Calculated properties

crystal & space group & case & method & remark & result \\
\hline
FePS$_3$ & C2/m & $\mathrm{Cl_{S}}$ center (site 1 of 2), x_Cl = 5.56% & DFT-LDA & doubtful: the moment doesn't fit the electron count, so bands are partly filled on this k-mesh & total magnetization of the cell 22.7 μB; highest spin magnetic moment among all atomic sites 3.148 μB \\
In5P3As2 & Cm & neutral As vacancy (site 2 of 2), 30-atom cell & DFT (PBEsol) & doubtful & total magnetization of the cell 0.094 μB; highest spin magnetic moment among all atomic sites 0.012 μB \\
KLiTa$_2$O$_6$ & R3 & $\mathrm{W_{Ta}}$ center (site 2 of 2), 1-in-8 replacement & DFT (PBE) & doubtful & total magnetization of the cell 0.332 μB; highest spin magnetic moment among all atomic sites 0.149 μB \\
W$_3$MoSe$_4$Te$_4$ & Pmm2 & $\mathrm{Bi_{Te}}$ center (next to 1 Mo and 2 W), x_Bi = 25% & DFT (PBEsol) & doubtful & total magnetization of the cell 0.000 μB; highest spin magnetic moment among all atomic sites 0.001 μB \\
WO$_3$ & P4/nmm & neutral $\mathrm{O_{i}}$ center, 32 atoms per supercell & DFT (PBEsol) & - & total magnetization of the cell 2.01 μB \\
Ba$_4$Ta$_2$O$_9$ & P6$_3$/m & $\mathrm{Ti_{Ta}}$ center, 1-in-4 replacement & DFT (PBEsol) & doubtful & total magnetization of the cell 1 μB \\
Mg$_3$PAs & Pmm2 & neutral $\mathrm{Vac_{As}}$ center, 30 atoms per supercell & r2SCAN meta-GGA & doubtful: the moment doesn't fit the electron count, so bands are partly filled on this k-mesh & total magnetization of the cell 0.632 μB; highest spin magnetic moment among all atomic sites 0.023 μB \\
Sc$_2$TaNbO$_8$ & P2 & $\mathrm{Hf_{Sc}}$ center (site 1 of 2), 1-in-4 replacement & DFT (PBE) & - & total magnetization of the cell 1 μB; highest spin magnetic moment among all atomic sites 0.309 μB \\